DFT results

an IrPd3(100) slab (I4/mmm, No. 139) (5.8 Å thin film) was studied in r²SCAN, where its work function equals 5.18 eV.
a Nb3MoRu2(100) slab (Cmmm, No. 65) (8.9 Å thin film) was studied in r²SCAN-L, where its work function equals 4.42 eV.
a ZrIr2Zn(110) slab (Fm-3m, No. 225) (8.9 Å thin film) was studied in rev-vdW-DF2, where its work function equals 4.64 eV.
Within HSE06, a TiMoAl4(110) slab (Imma, No. 74) (8.2 Å thin film) is found to have a work function of 4.32 eV.
Within r²SCAN, a PdAgF4(001) slab (P2_1/c, No. 14) (5.6 Å thin film) is found to have a work function of 7.19 eV.
A (101) film of IrAuSn4 (about 11 Å thick ({111} on the underlying cubic axes), with Ge for the outermost Sn) was studied in HSE06, where its work function equals 4.50 eV.
A sheet of Nb2Se (P4/nmm, No. 129) (3-layer) was studied in HSE06+D3(BJ), where its work function equals 3.94 eV.
Within optB88-vdW, the (11-20) surface of Rh2Zn4GeSi (P-6m2) (8.1 Å film) is found to have a work function of 4.86 eV.
Within r²SCAN, a Ti5Pd(100) slab (Cmmm, No. 65) (4.4 Å thin film) is found to have a work function of 4.04 eV.
Within AM05, the (11-20) surface of SrPtZn (P63/mmc) (4.3 Å film) is found to have a work function of 1.85 eV.
Within vdW-DF, a (10-11) film of Mg2LaAs2 (about 10 Å thick, orientation given in the ordered crystal's axes, with antimony in place of the outermost arsenic) is found to have a work function of 4.33 eV.
Within r²SCAN, a (100) film of Sr2Pd2Bi3 (about 11 Å thick (on the ordered crystal's own axes), with As for the outermost Bi) (remark: doubtful) is found to have a work function of 2.92 eV.
The (11-20) surface of YAuSi (P63mc) (6.4 Å film) was studied in optB88-vdW, where its work function equals 4.13 eV.
Within optB88-vdW, the (100) surface of Ta8Pt (I4/mmm) (14.4 Å film) is found to have a work function of 4.24 eV.
A (111) film of Y6Al2C (about 11 Å thick (on the ordered crystal's own axes)) was studied in LDA, where its work function equals 3.79 eV.
an In3AlP4(11-20) slab (R-3m, No. 166) (7.6 Å thin film) was studied in MS-PBEl, where its work function equals 4.97 eV.